DFT results

The etch step (*CH2)(*O)2SiF + HCl(g) → (*O)2SiClF + *CH3 (HCl breaking the Si-C back bond; CH2 in place of one of the site's O neighbours) on SiO2(101) (α-cristobalite) with a surface hydroxyl density of 4.9 nm⁻² in the form of single silanols (1.63 nm² cell) was studied in HSE06-D3(BJ)//r2SCAN+rVV10 (remark: not checked against measurements), where its adsorption energy before reaction (negative if bound) equals -0.48 eV and its reaction energy (from the separated reactants to the product) equals 0.27 eV. The etch step (*Si)2(*SiH)Si(OH) + HBr(g) → (*Si)2SiBr(OH) + *SiH2 (HBr breaking the Si-Si dimer bond) on silicon (100)-(2×1) whose dimers each hold one OH and one hydrogen, with all OH on the same side of the row (1.18 nm² cell) was studied in ωB97M-V//r2SCAN+rVV10 (remark: not checked against measurements), where its adsorption energy before reaction (negative if bound) equals -0.39 eV and its reaction energy (from the separated reactants to the product) equals -1.15 eV. The reaction H(g) + H* → H2(g) (abstraction by a radical) at a surface C atom at a step's edge on hydrogen-terminated 4H-SiC (0001) with bilayer-height steps (2.62 nm² cell) was studied in rev-vdW-DF2//r2SCAN+rVV10 (remark: not checked against measurements), where its adsorption energy before reaction (negative if bound) equals -0.10 eV, its reaction energy (from the separated reactants to the separated products) equals -0.33 eV, its reaction energy (from the separated reactants to the adsorbed products, before desorption) equals -0.39 eV and its desorption energy of the gaseous product equals 0.06 eV. Within ωB97M-V//r2SCAN+rVV10, the reaction Ge2H6(g) + H* → GeH3* + GeH4(g) (exchange with a surface group; the molecule's Ge atom gives one of its own H atoms to the leaving group, and takes the surface's) at a surface Si atom on hydrogen-covered silicon (001)-2×1 surface with a single subsurface germanium atom immediately under the reacting site (2.36 nm² cell) (remark: not checked against measurements) is found to have an adsorption energy before reaction (negative if bound) of -0.49 eV, a reaction energy (from the separated reactants to the separated products) of -0.16 eV, a reaction energy (from the separated reactants to the adsorbed products, before desorption) of -0.33 eV and a desorption energy of the gaseous product of 0.18 eV. Within rev-vdW-DF2//r2SCAN+rVV10, the ligand transfer F* + TiCl4 → Cl* + TiFCl3, which hands Cl to the added Hf atom (originally bonded to 6 F) on HfF4(100) with one added HfF4 unit (1.52 nm² cell) (remark: not checked against measurements) is found to have an adsorption energy before reaction (negative if bound) of -0.72 eV, a reaction energy (from the separated reactants to the separated products) of 0.07 eV, a reaction energy (from the separated reactants to the adsorbed products, before desorption) of -0.70 eV and a desorption energy of the gaseous product of 0.78 eV. Within HSE06-D3(BJ)//r2SCAN+rVV10, the reaction SiH4(g) → SiH3* + H* (dissociative adsorption) at the two atoms of one dimer (bare Ge and bare Ge) on adsorbate-free Ge(001)-(2×1) (2.56 nm² cell) (remark: not checked against measurements) is found to have an adsorption energy before reaction (negative if bound) of -0.48 eV and a reaction energy (from the separated reactants to the product) of -1.60 eV. Within HSE06-D3(BJ)//r2SCAN+rVV10, the etch step (*N)2SiF2 + HCl(g) → (*N)SiClF2 + *NH (HCl breaking the Si-N back bond; once the site has reacted with 1 HF) on amorphous Si3N4 with 4.3 NH2 and 4.3 NH per nm² (at the Si that starts bonded to F at 1.59, F at 1.61, N at 1.73 and N at 1.75 Å, whose 1.73 Å bond breaks, 1.16 nm² cell) (remark: not checked against measurements; one patch of a glass that a learned potential made; one site of one small amorphous model; the surface is metastable, as it has a lower form) is found to have an adsorption energy before reaction (negative if bound) of -0.39 eV.